Within PBEsol + Kubo-Greenwood, randomly placed interstitial H atoms in Co (P63/mmc) (6.2 per 100 lattice sites, begun with parallel moments, atoms at rest, averaged over directions) (remark: not checked against measurements; the extrapolation to zero broadening is over 20% unsure; may be somewhat high, as the method gives the perfect crystal a resistivity too; functionals differ widely on it) is found to have a ρ_0↑ (↑ = spin parallel to the starting moments) of 12 μΩ·cm and a spin-down residual resistivity (spin antiparallel to the initial moments) of 11 μΩ·cm.